According to r²SCAN, Bi2In2SO5 (P1) has a low-frequency dielectric constant of 31.

At the r²SCAN level, CdMg5Se6 (Cm) shows a highest Γ-point phonon frequency of the simulation cell of 303.1 cm^-1 and a mixing enthalpy with respect to F-43m CdSe and F-43m MgSe of 0.508 meV atom⁻¹.

At the EAM (force field) level, AlAuPt2 (P4/mmm) shows an elastic stiffness coefficient c44 of 56.82 GPa, a ν_VRH of 0.398, a longitudinal sound speed in the polycrystalline material of 4.035 km/s, a shear sound speed (polycrystalline) of 1.660 km/s and a Debye temperature Θ_D from the average sound velocity of 224.1 K.

At the r2SCAN+D3(BJ) level, Na2K2GeO4 (C2/m) (remark: without LO-TO splitting) shows a top zone-centre optical mode of 563 cm^-1.